formula	symmetry	method	result
Zn5CuCa2	Cmcm	r2SCAN	interband ε2 (0.5 eV) 108; interband ε2 (0.75 eV) 80; interband ε2 (1 eV) 54; interband ε2 (1.25 eV) 34; interband ε2 (1.5 eV) 24; interband ε2 (2 eV) 12
hexagonal Cu5Yb	P6/mmm	r2SCAN	interband ε2 (3 eV) 7.2; interband ε2 (5 eV) 5.2
C14 Laves phase Re2Tb	-	r2SCAN	interband ε2 (3 eV) 19; interband ε2 (5 eV) 11
LaPtAu11	C2/m	r2SCAN	interband ε2 (3 eV) 10; interband ε2 (5 eV) 5.7
InNi3As	Pbcm	r2SCAN	interband ε2 (3 eV) 11; interband ε2 (5 eV) 9.7
Sc3Ni4Ge2Si2	Immm	r2SCAN	interband ε2 (0.5 eV) 28; interband ε2 (0.75 eV) 22; interband ε2 (1 eV) 25; interband ε2 (1.25 eV) 27; interband ε2 (1.5 eV) 26; interband ε2 (2 eV) 21
AlMoV6	Amm2	r2SCAN	interband ε2 (3 eV) 25; interband ε2 (5 eV) 9.0
Al7Ni16Zr6	Fm-3m	r2SCAN	interband ε2 (0.5 eV) 146; interband ε2 (0.75 eV) 57; interband ε2 (1 eV) 34; interband ε2 (1.25 eV) 27; interband ε2 (1.5 eV) 25; interband ε2 (2 eV) 24
AlZnPtPd	F-43m	r2SCAN	interband ε2 (3 eV) 5.2; interband ε2 (5 eV) 5.5
RhLaPF	P4/nmm	r2SCAN	interband ε2 (3 eV) 11; interband ε2 (5 eV) 5.6
BiPd6Ba2Te	C2/m	r2SCAN+rVV10	interband ε2 (0.5 eV) 23; interband ε2 (0.75 eV) 16; interband ε2 (1 eV) 17; interband ε2 (1.25 eV) 19; interband ε2 (1.5 eV) 21; interband ε2 (2 eV) 15
IrSnBi	F-43m	r2SCAN	interband ε2 (3 eV) 9.3; interband ε2 (5 eV) 14
Nb3MgCa4N8	R-3m	r2SCAN	interband ε2 (0.5 eV) 4.3; interband ε2 (0.75 eV) 0.98; interband ε2 (1 eV) 0.76; interband ε2 (1.25 eV) 1.2; interband ε2 (1.5 eV) 0.74; interband ε2 (2 eV) 2.8
Au2Rb4Cs2O	I4/mmm	r2SCAN	interband ε2 (0.5 eV) 10; interband ε2 (0.75 eV) 11; interband ε2 (1 eV) 4.4; interband ε2 (1.25 eV) 3.1; interband ε2 (1.5 eV) 1.7; interband ε2 (2 eV) 0.14
Sc2Pt2Al3Si	Cm	r2SCAN	interband ε2 (3 eV) 13; interband ε2 (5 eV) 9.0
BiLaLi	P63/mmc	r2SCAN+rVV10	interband ε2 (3 eV) 11; interband ε2 (5 eV) 13
Sr2Rh3	Cmce	r2SCAN	interband ε2 (3 eV) 13; interband ε2 (5 eV) 4.9
HfCoAl2	Cmcm	r2SCAN	interband ε2 (0.5 eV) 31; interband ε2 (0.75 eV) 28; interband ε2 (1 eV) 30; interband ε2 (1.25 eV) 32; interband ε2 (1.5 eV) 25; interband ε2 (2 eV) 22
Sc5SiSe5	C2/m	r2SCAN	interband ε2 (3 eV) 9.1; interband ε2 (5 eV) 7.0
Tm2Ni12P7	P-6	r2SCAN	interband ε2 (0.5 eV) 92; interband ε2 (0.75 eV) 47; interband ε2 (1 eV) 41; interband ε2 (1.25 eV) 28; interband ε2 (1.5 eV) 20; interband ε2 (2 eV) 14
NiCoTiMg	F-43m	r2SCAN	interband ε2 (0.5 eV) 38; interband ε2 (0.75 eV) 19; interband ε2 (1 eV) 21; interband ε2 (1.25 eV) 21; interband ε2 (1.5 eV) 24; interband ε2 (2 eV) 26
Bi2Y2Sr2P	I4/mmm	r2SCAN+rVV10	interband ε2 (3 eV) 10; interband ε2 (5 eV) 6.0
Zr4NS5	C2/m	r2SCAN	interband ε2 (3 eV) 6.6; interband ε2 (5 eV) 6.6
Ga8Au2Rh	C2/m	r2SCAN	interband ε2 (3 eV) 14; interband ε2 (5 eV) 5.4
CaMg4Zn2	R-3m	r2SCAN	interband ε2 (0.5 eV) 77; interband ε2 (0.75 eV) 49; interband ε2 (1 eV) 37; interband ε2 (1.25 eV) 25; interband ε2 (1.5 eV) 32; interband ε2 (2 eV) 15
CuCo2Si2	P4/mbm	r2SCAN	interband ε2 (0.5 eV) 56; interband ε2 (0.75 eV) 31; interband ε2 (1 eV) 23; interband ε2 (1.25 eV) 19; interband ε2 (1.5 eV) 16; interband ε2 (2 eV) 17
Sr3Ca2Al9	R-3m	r2SCAN	interband ε2 (0.5 eV) 50; interband ε2 (0.75 eV) 49; interband ε2 (1 eV) 41; interband ε2 (1.25 eV) 28; interband ε2 (1.5 eV) 23; interband ε2 (2 eV) 21
InZnMg6	P-6m2	r2SCAN	interband ε2 (3 eV) 5.1; interband ε2 (5 eV) 0.85
Y8SiAs4S3	R-3m	r2SCAN	interband ε2 (0.5 eV) 6.2; interband ε2 (0.75 eV) 2.2; interband ε2 (1 eV) 2.0; interband ε2 (1.25 eV) 5.1; interband ε2 (1.5 eV) 6.8; interband ε2 (2 eV) 6.2
Ca2RuIr3Ga4	P-4m2	r2SCAN	interband ε2 (3 eV) 11; interband ε2 (5 eV) 4.7
CuPt5Y4	C2/m	r2SCAN	interband ε2 (3 eV) 14; interband ε2 (5 eV) 7.1
CaYRhGe2	C2/m	r2SCAN	interband ε2 (0.5 eV) 20; interband ε2 (0.75 eV) 21; interband ε2 (1 eV) 22; interband ε2 (1.25 eV) 19; interband ε2 (1.5 eV) 18; interband ε2 (2 eV) 16